Simulation summary

| Crystal | Space group | Theory | Remark | Frequency of the lowest Γ-point optical mode (negative values denote imaginary frequencies) [cm-1] |
|---|---|---|---|---|
| CuIn4 | Ccce | PBEsol | - | 35.31 |
| Al2NiRu | P4/mmm | SevenNet-0 (machine-learned potential) | - | 117.1 |
| GaInNAs | P3m1 | PET-OMat-S (machine-learned potential) | - | 63.81 |
| Ru2VTa | P4/mmm | PET-MAD-S 1.6 (machine-learned potential) | - | 80.25 |
| Sc4InN5 | I4/mmm | PET-OMAD-S (machine-learned potential) | - | 110.0 |
| VHf2CN2 | Imm2 | PET-OMat-S (machine-learned potential) | not the ground state | 132.9 |
| V2CaAs2 | P-3m1 | PBE | - | 94.89 |
| GaInSe2 | P63mc | r2SCAN+D4 | - | 16.33 |
| HfZrTi2N4 | I4/mmm | SevenNet-l3i5 (machine-learned potential) | - | 142.1 |
| SnZnO3 | C2/m | SevenNet-l3i5 (machine-learned potential) | - | 78.01 |
| PtPdSi2 | Pmc21 | PBE | - | 46.83 |
| Fe2SeTe | P-6m2 | PBEsol | - | 122.5 |